{"formula": "the gas-phase reaction Sr(NEt2)2 → Sr(NEt2) + NEt2", "xc": "PBE0-D3(BJ)", "Sr-N internuclear distance to the outgoing ligand in the undissociated reactant [Å]": 2.316, "cumulative Wiberg-Mayer bond order of the leaving ligand to the remaining fragment": 0.35, "compliance-based force constant of the bond that breaks [N/m]": 143, "QTAIM charge of the leaving ligand in the reactant [e]": -0.78, "non-ZPE-corrected dissociation energy to fragments in their unrelaxed geometries [kJ mol⁻¹]": 259}